DFT results

Compound	Functional	Remark	Result
a-Si0.7Ba0.25Al0.05OxNy (N/(N+O) = 0.65)	r²SCAN	a learned potential made the glass	εs 10.7
amorphous Sb35Se38Te27	r2SCAN+rVV10	a learned potential made the glass	ρ 5.520 g/cm3; E-modulus 20.3 GPa; mean nearest-neighbour bond distance 2.740 Å; formation energy -0.105 eV/atom
a-Ta2O5-Ga2O3-TiO2-SiO2 (27.9 mol% Ta2O5, 20.6 mol% SiO2 and 19.1 mol% Ga2O3, balance TiO2)	r²SCAN	a learned potential made the glass	εs 14.9
a-Ta2O5-BaO (42.9 mol% Ta2O5, balance BaO)	r2SCAN+rVV10	a learned potential made the glass	ρ 6.715 g/cm3; E-modulus 58.2 GPa; average cation coordination number 6.39; mean nearest-neighbour bond distance 2.360 Å; formation energy -3.20 eV/atom
a-Ge35Se19Te46	r2SCAN with HSE06's shift	a learned potential made the glass; this method failed a lab check: Tauc gap, between like materials	theoretical optical band gap (Tauc) 0.612 eV
a-As7Ga27Se66	r²SCAN	a learned potential made the glass	εs 10.1
a-Ge43S28Sb6Te23	r2SCAN with HSE06's shift	a learned potential made the glass	refractive index n at λ = 1550 nm 3.951
amorphous Fe51Co21B19Zr9	r²SCAN	a learned potential made the glass	ρ 7.474 g/cm3; CN_avg 12.1; mean nearest-neighbour bond distance 2.527 Å; formation energy -0.0323 eV/atom
a-Sn0.71Zn0.15In0.14O1.78	r2SCAN with HSE06's shift	a learned potential made the glass	refractive index n at λ = 633 nm 2.079
amorphous Ge43Se57	r2SCAN with HSE06's shift	a learned potential made the glass	refractive index n at λ = 1550 nm 3.022
a-B0.7Si0.3OxNy (N/(N+O) = 0.25)	r2SCAN with HSE06's shift	a learned potential made the glass	theoretical optical band gap (Tauc) 6.12 eV; refractive index n at λ = 633 nm 1.585
a-HfO2-ZrO2-Lu2O3-TiO2 (30.9 mol% ZrO2, 8.5 mol% TiO2 and 6.4 mol% Lu2O3, balance HfO2)	r²SCAN	a learned potential made the glass	εs 19.8